Simulation summary

Crystal; Space group; System; Functional; Remark; Result
SrTeO4; P2/c; (010) surface, 12.1 Å film; PBEsol; -; E_vac − E_VBM 5.73 eV
SrCuPtGe2; I-4m2; (100) surface, 6.4 Å film; PBEsol; doubtful; mean density of states in a window of roughly ±0.2 eV centred on E_F 0.548 states/eV per atom